Computed values

O vacancy with added 2 H near the interface of SiO2 on Si(001) (model 3), 5.6 Å deep in a-SiO$_{2}$, measured from interface 1 by r2SCAN meta-GGA (remark: one site in one model; includes a wider rearrangement of the stack; not checked against measurements) -> binding energy (positive if bound) relative to 2 separate atoms of interstitial H 5.4 Å into the amorphous SiO2 (Fermi level at the VBM of Si) 2.91 eV, binding energy (positive if bound) relative to 2 separate atoms of interstitial H 5.4 Å into the amorphous SiO2 (Fermi level at mid-gap of Si) 3.67 eV, binding energy (positive if bound) relative to 2 separate atoms of interstitial H 5.4 Å into the amorphous SiO2 (Fermi level at the CBM of Si) 4.43 eV